Simulation summary

Calculations on InBAl3Sb5 (Imm2) with DFT-r2SCAN yield a computed electronic band gap of 0.18 eV.

Calculations on Y3AlN (Pm-3m) (-1.6% biaxial strain in the (111) plane) with DFT-PBEsol yield an intrinsic resistivity at 300 K of 22.3 μΩ cm.

With DFT-PBEsol, we obtain for ordered Mg0.5Zn0.5Y2O4 (F-43m) an E_f of -3.04 eV per atom.

With N12, we obtain for tetragonal yttrium dicarbide (I4/mmm) (under uniaxial strain of +1% in the [110] direction) a density of states within about 0.2 eV of the Fermi energy of 0.257 states/eV per atom, an average Fermi velocity of 9.218 10⁵ m/s, an E_strain of 1.049 meV atom⁻¹ and a σ (uniaxial, tension positive) of 2.064 GPa.